Simulation summary

When a N-for-P substitution (N_P) (next to 4 Ga) in Ga5AlP4Sb2 (space group Pmm2) (1 in 8) is calculated with DD-RSH-CAM (remark: doubtful), the calculated gap between filled and empty levels is 0.124 eV.

We ran LDA on a Ru-for-Ta substitution (Ru_Ta) (site 2 of 2) in bismuth tantalum oxide (Bi4Ta2O11) (space group P-1) (1 in 4) and found that its calculated gap between filled and empty levels is 0.252 eV.

When an As-for-P substitution (As_P) (site 3 of 4) in PtSi4P4 (space group P1) (6.25% As) is calculated with r2SCAN, the calculated gap between filled and empty levels is 0.102 eV.

When a Bi-for-Te substitution (Bi_Te) (4-fold site) in thallium tin telluride (Tl2SnTe5) (space group Fmmm) (1 in 20) is calculated with WC, the calculated gap between filled and empty levels is 0.000 eV.

We ran r2SCAN on In7P2As4Sb (space group Cm) and found that its calculated gap between filled and empty levels is 0.000 eV.

When a Ga-for-Sn substitution (Ga_Sn) (site 1 of 4) in Pb4Sn4S7Se (space group Pm) (1 in 8) is calculated with HSE06, the calculated gap between filled and empty levels is 0.000 eV.

We ran HSE06 on pyrite-type PbO2 and found that its calculated gap between filled and empty levels is 0.100 eV.

We ran HISS on a Zr-for-Hf substitution (Zr_Hf) in hafnium palladium silicide (HfPdSi) (space group Pnma) (1 in 16) and found that its calculated gap between filled and empty levels is 0.000 eV.

We ran r2SCAN+rVV10 on a vanadium-for-Sn substitution in SnGeSi2O8 (space group P2) (1 in 4) and found that its calculated gap between filled and empty levels is 1.000 eV.

When an As-for-Se substitution (As_Se) (site 1 of 3) in ZrSn4S7Se3 (space group P3m1) (1 in 9) is calculated with DD-r2SCANH, the calculated gap between filled and empty levels is 0.000 eV.

When O substituting for N (site 2 of 4) in In2NP (space group P3m1) (1 in 12) is calculated with HSE06, the calculated gap between filled and empty levels is 0.000 eV.

When an Au-for-Mn substitution (Au_Mn) (site 2 of 3) in manganese tungsten oxide (Mn3WO6) (space group R3) (1 in 12) is calculated with PBEsol, the calculated gap between filled and empty levels is 0.000 eV.

We ran PBEsol on a Ga-for-Hg substitution (Ga_Hg) (site 3 of 3) in Cd3Hg3S5Te (space group P3m1) (1 in 9) and found that its calculated gap between filled and empty levels is 0.000 eV.

We ran DD-r2SCANH on V substituting for Cr in K2MgH4Cr2O10 (space group P-1) (1 in 6) and found that its calculated gap between filled and empty levels is 4.810 eV, its net spin moment of the cell is 1 μB and its largest spin moment on one atom is 0.793 μB.

We ran PBEsol on a B-for-Sn substitution (B_Sn) in kesterite Cu2ZnSnSe4 (space group I-4) (1 in 4) and found that its calculated gap between filled and empty levels is 0.000 eV.

When a neutral Ga vacancy (V_Ga) (site 2 of 4) in Ga4Al2P3Sb3 (space group P3m1) (36-atom cell) is calculated with B3LYP (remark: doubtful), the calculated gap between filled and empty levels is 0.000 eV, the net spin moment of the cell is 0.500 μB and the largest spin moment on one atom is 0.075 μB.

When a neutral Ge vacancy (V_Ge) in SnSi3C2Ge2 (space group C2) (32-atom cell) is calculated with mBEEF, the calculated gap between filled and empty levels is 0.173 eV.

When a Ge-for-O substitution (Ge_O) (4-fold site) in perovskite YTiO3 (space group Pnma) (1 in 24) is calculated with r2SCANh, the calculated gap between filled and empty levels is 0.925 eV, the net spin moment of the cell is 6 μB and the largest spin moment on one atom is 0.708 μB.

When neutral interstitial Te (Te_i) in GeBiSbTe4 (space group P2) (28-atom cell) is calculated with r2SCAN, the calculated gap between filled and empty levels is 0.000 eV.

When a Re-for-vanadium substitution (Re_V) (5-fold site) in vanadium oxide (V2O5) (space group P-1) (1 in 8) is calculated with HSE06, the calculated gap between filled and empty levels is 1.145 eV and the net spin moment of the cell is 2 μB.

We ran DD-RSH-CAM on a Se-for-Br substitution (Se_Br) in silver mercury bromide (Ag2HgBr4) (space group I-42m) (1 in 20) and found that its calculated gap between filled and empty levels is 2.208 eV, its net spin moment of the cell is 1 μB and its largest spin moment on one atom is 0.512 μB.

When a neutral Sc vacancy (V_Sc) (site 1 of 2) in scandium indium gallium nitride (Sc2In3GaN6) (space group Pm) (24-atom cell) is calculated with B3LYP (remark: doubtful: the moment doesn't fit the electron count, so bands are partly filled on this k-mesh), the calculated gap between filled and empty levels is 0.000 eV, the net spin moment of the cell is 1.25 μB and the largest spin moment on one atom is 0.436 μB.

We ran PBEsol+U on a N-for-O substitution (N_O) (next to 2 Mn and 1 W) in manganese hafnium tungsten oxide (Mn2HfWO8) (space group Cmmm) (1 in 16) (remark: not the ground state) and found that its calculated gap between filled and empty levels is 0.000 eV.

We ran HSE06 on a Zn-for-Au substitution (Zn_Au) in gold copper fluoride (AuCuF6) (space group R-3) (1 in 4) and found that its calculated gap between filled and empty levels is 0.000 eV, its net spin moment of the cell is 3 μB and its largest spin moment on one atom is 1.025 μB.